Task: estimate the DFT (PBE) result for PbSc2B2S7 (space group R32).
Answer: electron band mass 2.49 m_e

Q: What does r2SCAN meta-GGA give for GeNi2Si (space group Pmn21, no. 31)?
A: The electronic density of states near the Fermi level (within about 0.2 eV) is 0.260 states/eV per atom.

Task: estimate the DFT (PBEsol) result for Li2TaNbO6 (space group R-3) (+2% uniaxial strain along [11-20]).
Answer: unit cell dimension a 5.185 Å, c-axis lattice parameter 13.64 Å, D_calc 5.957 g/cc, ⟨dNN⟩ 1.985 Å, d_min(Ta–first shell) 1.983 Å and largest Ta–ligand distance in the first coordination shell 1.991 Å

Task: estimate the CHGNet 0.3.0 (machine-learned potential) result for CdMg3O4 (space group Pm-3m, no. 221) (P = 4.5 GPa).
Answer: V/N 10.7 A^3/atom

Task: estimate the HSE06@PBE result for Mo4S5Se3 (space group P3m1, no. 156) (biaxially strained by +2.4% in the (0001) plane) (remark: doubtful: the k-points may have missed a band edge, or a crossing of bands).
Answer: calculated E_gap 0.73 eV

Q: What does DFT (PBEsol) give for AsAuCa2 (space group Fm-3m, no. 225) (biaxially strained by -1.5% in the (110) plane) (remark: doubtful: the gap is so narrow that the bands may be crossed or inverted)?
A: The calculated E_gap is 0.04 eV.

Task: estimate the rev-vdW-DF2 result for Br2Cu2Se (space group Pmmm, no. 47) (P = 2 GPa).
Answer: V/N 24.0 A^3/atom

Task: estimate the r2SCAN meta-GGA result for a freestanding sheet of InNb2S4ScSe4 (biaxial strain ε∥ = +1%) (remark: doubtful).
Answer: electron affinity (EA) 5.60 eV

Task: estimate the PET-MAD-S 1.6+D3(BJ) (machine-learned potential) result for As2Ga3P (space group P3m1, no. 156) (P3m1-type order, 33% pairs of dissimilar atoms).
Answer: E_f -0.45 eV/atom

Q: What does MACE-MPA-0 (machine-learned potential) give for GeSi3Ta4 (space group Pmmm, no. 47) (P = 10 GPa)?
A: The V/N is 15.2 A^3/atom.

Q: What does DFT-LDA give for Tl2CO (space group P3m1) (remark: doubtful: it includes the strain energy of another functional's geometry)?
A: The E_f is 0.56 eV/atom.

Task: estimate the r2SCAN meta-GGA result for Zr2InB (space group P63/mmc) (+3% shear strain between [11-20] and [1-100]).
Answer: electronic density of states near the Fermi level (within about 0.2 eV) 0.578 states/eV per atom, E_strain 3.790 meV atom⁻¹ and shearing stress 2.030 GPa